Simulation summary

RhPd5 in P4/mmm (-2% biaxial strain in the (100) plane) was studied in DFT-PBEsol, where its wavenumber of the lowest-lying optical phonon at the Brillouin zone centre (negative if imaginary) equals 78.90 cm⁻¹. Within DFT-PBEsol, ordered LaGe₀.₅Si₀.₅ in Pmc2₁, #26 is found to have a wavenumber of the lowest-lying optical phonon at the Brillouin zone centre (negative if imaginary) of 72.57 cm⁻¹, an EPC constant λ of 0.498 and an electronic MFP λe (T = 300 K) of 3.063 nm. K₂O₆TeTi in Fm3̄m, #225 was studied in DFT-PBEsol, where its wavenumber of the lowest-lying optical phonon at the Brillouin zone centre (negative if imaginary) equals 156.0 cm⁻¹, its orientationally averaged electronic relative permittivity εr,∞ equals 5.450, its strong optical absorption onset E_onset at 10 μm⁻¹ equals 2.829 eV, its R(589 nm) equals 20.34 %, its real refractive index (589 nm) equals 2.643 and its extinction coefficient κ (λ = 589 nm) equals 0.003. Within PET-OMat-S (machine-learned potential), CoGaS in Pmn2₁, #31 (on the lattice of IrGaS) is found to have a wavenumber of the lowest-lying optical phonon at the Brillouin zone centre (negative if imaginary) of 69.55 cm⁻¹.